Calculated properties

According to HSE06, the Sc–Si complex (Sc_Hf–Si_Hf) in ferroelectric orthorhombic HfO₂ (charge 0, spin 1/2, about C1 symmetry, nucleus: Sc with 7 O at 2.03 to 2.57 Å, part of the defect, 2.57 Å from the atom with the most spin) (remark: not checked against measurements; a lower, rearranged state exists; the electron may be partly the host's own) has a CQ(⁴⁵Sc) of -33.5 MHz and a η of 0.34.